Computed values

* indium gallium aluminum phosphide (InGa2Al3P6) [#157], neutral P vacancy (V(P)) (next to 3 Al and 1 Ga), vs. pure elements, 36 atoms/cell: BLYP (remark: doubtful: it includes the strain energy of another functional's geometry) formation energy 3.95 eV